H-decorated P_Si near the interface of a HfO2/SiO2 stack on Si0.75Ge0.25(001) strained to the Si lattice, 3.1 Å into the Si0.75Ge0.25 from interface 1, the upper (001) face of Si0.75Ge0.25 against SiO2; TASK (remark: one site in one model; one charge is only metastable; the passivant doesn't stay bonded at the defect; the same calculation in HSE06 missed its lab check); (+2/+1) charge transition level above the VBM of Si0.75Ge0.25 -0.07 eV
normal Si-Si bond with an extra H atom near the interface of SiO2 on the (001) face of Si0.75Ge0.25 strained to Si, 1.6 Å into the Si0.75Ge0.25 from interface 1; r2SCAN (remark: one site in one model; its depth differs with its charge; the same calculation in HSE06 missed its lab check); (+1/-1) charge transition level above the VBM of Si0.75Ge0.25 0.35 eV